Computed values

| Formula | System | Functional | Remark | Result |
|---|---|---|---|---|
| anatase-type TiO2 doped with 1 Ti-site Ta and 1 O-site N per 8 formula units | lowest arrangement found, stress-free, space group Cm, the ideal anatase cell's axes a ≤ b | PBEsol on r2SCAN+rVV10 geometries | not checked against measurements | mean Born effective charge Z*_aa of Ti 6.41 e; average Ti Born charge Z* parallel to b 6.55 e; mean Ti Born charge Z* parallel to the c axis 5.71 e; mean Born effective charge Z*_aa of Ta 6.95 e; average Ta Born charge Z* parallel to b 8.46 e; mean Ta Born charge Z* parallel to the c axis 6.36 e |
| periodic (001) heterostructure of rutile-structured TiO2 and HfO2 | 2 and 1 cation planes in turn, stress-free, space group P21/c, the ideal rutile cell's axes a ≤ b | PBEsol on r2SCAN+rVV10 geometries | not checked against measurements; the rutile cell can't hold a distortion that may lower it; functionals give different space groups | mean Born effective charge Z*_aa of Ti 6.03 e; average Ti Born charge Z* parallel to b 6.10 e; mean Ti Born charge Z* parallel to the c axis 7.15 e; mean Born effective charge Z*_aa of Hf 5.76 e; average Hf Born charge Z* parallel to b 5.79 e; mean Hf Born charge Z* parallel to the c axis 6.86 e |